Calculated properties

We ran r²SCAN with HSE06 band edges on a W-on-Y antisite in WY<sub>6</sub>O<sub>12</sub> (R-3) (optimal growth conditions for forming the defect) and found that its formation energy at the VBM for charge state +3 is -8.37 eV, its formation energy at the VBM for charge state +2 is -5.00 eV, its formation energy at the VBM for charge state +1 is -1.52 eV, its formation energy at the VBM for charge state 0 is 2.40 eV and its formation energy at the VBM for charge state -1 is 7.36 eV.
When H at an interstitial site in ordered Mg<sub>0.25</sub>Cd<sub>0.75</sub>O (Pmmm) (optimal growth conditions for forming the defect) is calculated with r²SCAN with HSE06 band edges, the formation energy at the VBM for charge state +1 is -0.58 eV and the formation energy at the VBM for charge state 0 is 0.70 eV.
When a substitutional Ge impurity at the B site in SrB<sub>2</sub>O<sub>4</sub> (Pbcn) (optimal growth conditions for forming the defect) is calculated with r²SCAN with HSE06 band edges (remark: further charges may be stable), the formation energy at the VBM for charge state +1 is -1.35 eV.
We ran r²SCAN with HSE06 band edges on the Nb vacancy in ordered LiTa<sub>0.75</sub>Nb<sub>0.25</sub>O<sub>3</sub> (R3) (optimal growth conditions for forming the defect) and found that its formation energy at the VBM for charge state 0 is 6.92 eV, its formation energy at the VBM for charge state -1 is 9.36 eV and its formation energy at the VBM for charge state -2 is 12.09 eV.
We ran r²SCAN with HSE06 band edges on Nb on As's site in NbO(AsO4) (P4/n) (in the growth that favours it most) and found that its formation energy at the VBM for charge state 0 is 0.63 eV.
When a substitutional Mn impurity at the Zn site in RbZn<sub>4</sub>B<sub>3</sub>O<sub>9</sub> (P2/c) (4g position, fractional coordinates 0.21, 0.33, 0.56, growth environment where the defect forms most readily) is calculated with r²SCAN with HSE06 band edges, the formation energy at the VBM for charge state 0 is 0.12 eV.
We ran r²SCAN with HSE06 band edges on Co on Sc's site in CaSc2O4 (Fd-3m) (in the growth that favours it most) (remark: further charges may be stable) and found that its formation energy at the VBM for charge state +3 is -0.94 eV.
We ran r²SCAN with HSE06 band edges on a substitutional S impurity at the N site in Sr<sub>2</sub>NF (Fd-3m) (optimal growth conditions for forming the defect) (remark: further charges may be stable) and found that its formation energy at the VBM for charge state +1 is -0.60 eV.
When a substitutional Zr impurity at the La site in PdLaSbO<sub>6</sub> (P312) (in equilibrium with the host's decomposition products) is calculated with r²SCAN with HSE06 band edges (remark: further charges may be stable), the formation energy at the VBM for charge state +1 is -0.15 eV.
When a Sn-on-Zn antisite in chalcopyrite SnZnN<sub>2</sub> (I-42d) (in equilibrium with the host's decomposition products) is calculated with r²SCAN with HSE06 band edges (remark: further charges may be stable), the formation energy at the VBM for charge state 0 is 0.45 eV.
When an O self-interstitial in monazite-type BiPO<sub>4</sub> (P2<sub>1</sub>/c) (optimal growth conditions for forming the defect) is calculated with r²SCAN with HSE06 band edges, the formation energy at the VBM for charge state +2 is 0.92 eV.
When Al on Ti's site in rhombohedral BaTiO3 (R3m) (in the growth that favours it most) is calculated with r²SCAN with HSE06 band edges, the formation energy at the VBM for charge state +1 is 0.96 eV and the formation energy at the VBM for charge state 0 is 1.69 eV.
We ran r²SCAN with HSE06 band edges on a substitutional Ti impurity at the Nb site in NbGaSr<sub>2</sub>O<sub>6</sub> (I4/m) (optimal growth conditions for forming the defect) and found that its formation energy at the VBM for charge state 0 is 1.34 eV and its formation energy at the VBM for charge state -1 is 2.24 eV.
When a Sr self-interstitial in SrBa<sub>2</sub>O<sub>3</sub> (Immm) (optimal growth conditions for forming the defect) is calculated with r²SCAN with HSE06 band edges (remark: further charges may be stable), the formation energy at the VBM for charge state +2 is -1.81 eV and the formation energy at the VBM for charge state +1 is 1.71 eV.
We ran r²SCAN with HSE06 band edges on a substitutional Cl impurity at the O site in Ge<sub>3</sub>O<sub>4</sub> (P4<sub>2</sub>/mbc) (8g position, fractional coordinates 0.33, 0.83, 0.25, growth environment where the defect forms most readily) and found that its formation energy at the VBM for charge state +1 is 0.58 eV.
When a substitutional Gd impurity at the Cu site in WCu<sub>2</sub>O<sub>4</sub> (P-1) (2i site, fractional coordinates 0.22, 0.7, 0.4, growth regime where this defect forms most readily) is calculated with r²SCAN with HSE06 band edges (remark: further charges may be stable), the formation energy at the VBM for charge state +2 is 0.65 eV and the formation energy at the VBM for charge state +1 is 2.05 eV.
When a substitutional Nd impurity at the Ba site in MgBa<sub>4</sub>Si<sub>2</sub>N<sub>6</sub> (Fddd) (16g position, fractional coordinates 0.12, 0.12, 0.29, growth environment where the defect forms most readily) is calculated with r²SCAN with HSE06 band edges (remark: further charges may be stable), the formation energy at the VBM for charge state +1 is -1.24 eV and the formation energy at the VBM for charge state 0 is 1.29 eV.
We ran r²SCAN with HSE06 band edges on a substitutional S impurity at the F site in burpalite (ZrCaNa<sub>2</sub>Si<sub>2</sub>O<sub>7</sub>F<sub>2</sub>) (4e site, x = 0.37, y = 0.13, z = 0.99, in the growth limit that most favours the defect) (remark: further charges may be stable) and found that its formation energy at the VBM for charge state +1 is 0.15 eV.
When a Sc self-interstitial in ScY<sub>2</sub>N<sub>3</sub> (P-3m1) (optimal growth conditions for forming the defect) is calculated with r²SCAN with HSE06 band edges (remark: further charges may be stable), the formation energy at the VBM for charge state +3 is 0.29 eV, the formation energy at the VBM for charge state +2 is 1.27 eV and the formation energy at the VBM for charge state +1 is 2.26 eV.
We ran r²SCAN with HSE06 band edges on a substitutional Sb impurity at the Sn site in inverse spinel SnZn<sub>2</sub>O<sub>4</sub> (Imma) (optimal growth conditions for forming the defect) and found that its formation energy at the VBM for charge state 0 is 0.52 eV.
When Ge at a substitutional site in C (Fd-3m) (optimal growth conditions for forming the defect) is calculated with r²SCAN with HSE06 band edges, the formation energy at the VBM for charge state +1 is 7.06 eV and the formation energy at the VBM for charge state 0 is 6.80 eV.
We ran r²SCAN with HSE06 band edges on a Li-on-Ti antisite in Ti<sub>6</sub>Li<sub>2</sub>O<sub>13</sub> (C2/m) (4i site, fractional coordinates 0.23, 0, 0.77, growth regime where this defect forms most readily) and found that its formation energy at the VBM for charge state +3 is 0.56 eV.
We ran r²SCAN with HSE06 band edges on a Zn self-interstitial in Zn<sub>3</sub>Ag<sub>2</sub>F<sub>8</sub> (C2/m) (optimal growth conditions for forming the defect) (remark: further charges may be stable) and found that its formation energy at the VBM for charge state +2 is -1.77 eV.
We ran r²SCAN with HSE06 band edges on Cu at an interstitial site in β-BeO (optimal growth conditions for forming the defect) (remark: further charges may be stable) and found that its formation energy at the VBM for charge state +3 is -1.35 eV.